At the r²SCAN level, Ca2Co3Ga9 intermetallic (space group C2/c, no. 15) shows a density of electronic states at ε_F of 0.38 per eV per atom.
According to r²SCAN, the palladium tin arsenide Pd5SnAs (space group P4/mmm, no. 123) has a density of electronic states at ε_F of 0.50 per eV per atom.